| Crystal | Space group | Case | observed | Method | Remark | Formation enthalpy [eV per atom] |
|---|---|---|---|---|---|---|
| In4O12ScY3 | R3, no. 146 | - | - | DFT (PBE) | - | -2.52 |
| MoS2Se2Ta | Cm, no. 8 | - | - | DFT-LDA | doubtful: it includes the strain energy of another functional's geometry | -0.97 |
| AsIn3P2 | I-4m2, no. 119 | - | - | DFT (PBE) | - | -0.23 |
| B2 cobalt monosilicide | - | - | CoSi (FeSi type, P213): formation enthalpy = -0.52 eV/atom | PET-OMat-S (machine-learned potential) | - | -0.41 |
| Br5Cl3Nb2 | Cm, no. 8 | - | - | PBE+D3(BJ) | - | -1.22 |
| NbO8VW2 | Cmm2, no. 35 | - | - | r2SCAN meta-GGA | doubtful: it includes the strain energy of another functional's geometry | -2.44 |
| BiS3Sb3Se2Te | Cm, no. 8 | - | - | PBE+D3(BJ) | - | -0.27 |
| HfN4Ti3 | C2/m, no. 12 | - | - | r2SCAN meta-GGA | - | -1.92 |
| AsNbPTa | Imm2, no. 44 | - | - | DFT (PBEsol) | - | -0.87 |
| Ga3AsP2 | Cc | - | - | r2SCAN meta-GGA | - | -0.50 |
| YGaAl2O6 | R32 | - | - | SevenNet-0 (machine-learned potential) | - | -2.72 |
| NbO10V3 | Pm, no. 6 | - | - | LAK | doubtful: it includes the strain energy of another functional's geometry | -2.52 |
| Mo2S5SeTa | Cm, no. 8 | - | - | PET-MAD-S 1.6 (machine-learned potential) | doubtful: it includes the strain energy of another functional's geometry | -1.03 |
| In2N6ScY3 | Pmmm, no. 47 | - | - | DFT (PBEsol) | - | -1.19 |
| Ge4Se3Sn2Te3 | Cm, no. 8 | - | - | DFT-LDA | doubtful: it includes the strain energy of another functional's geometry | -0.21 |
| Br11Cs4HfIZr | Cm, no. 8 | - | - | DFT (PBEsol) | - | -1.80 |
| CuGaSSe | Cc, no. 9 | - | - | SevenNet-l3i5 (machine-learned potential) | - | -0.53 |
| As3In5Sb2 | Imm2, no. 44 | - | - | DFT-LDA | doubtful: it includes the strain energy of another functional's geometry | -0.14 |
| Co5Ni3Ge5Si3 | Pm | - | - | DFT (PBE) | - | -0.34 |
| Ge2Sc2Se5 | P-3m1 | sheet, 1 layer | - | r2SCAN+rVV10 | doubtful: it includes the strain energy of another functional's geometry | -1.09 |
| BaH2GeO4 | I-42d | - | - | MACE-MPA-0 (machine-learned potential) | - | -1.98 |
| Ge3Si | P63mc, no. 186 | - | - | PET-OMAD-S (machine-learned potential) | - | 0.01 |
| Cr2SSi2Te5 | - | nanosheet | - | DFT-LDA | doubtful: it includes the strain energy of another functional's geometry | -0.13 |
| AsNa3S2Se2 | P21, no. 4 | - | - | revTPSS | doubtful: it includes the strain energy of another functional's geometry | -0.79 |
| Co4Rh | I4/m, no. 87 | - | - | PET-OMat-S (machine-learned potential) | - | 0.04 |
| Cl3F5I3Sb | P1, no. 1 | - | - | SevenNet-l3i5 (machine-learned potential) | doubtful: it includes the strain energy of another functional's geometry | -1.17 |
| In6La | P4/nbm, no. 125 | - | - | r2SCAN meta-GGA | doubtful: it includes the strain energy of another functional's geometry | -0.35 |
| Lu3Os8Sc | P3m1, no. 156 | - | - | PET-OMat-S (machine-learned potential) | - | -0.39 |
| LiNaNb2O6 | R3, no. 146 | - | - | MACE-MPA-0 (machine-learned potential) | - | -2.60 |
| tetragonal gamma-lithium aluminum oxide | - | - | formation enthalpy = -1188.7 kJ/mol (γ, 298.15 K, solution calorimetry) | DFT (PBE) | doubtful: it includes the strain energy of another functional's geometry | -2.68 |
| CsCl-type MnRh | - | - | - | DFT (PBEsol) | - | -0.06 |
| AlGaInO6Sc | R3, no. 146 | - | - | SevenNet-0 (machine-learned potential) | - | -2.42 |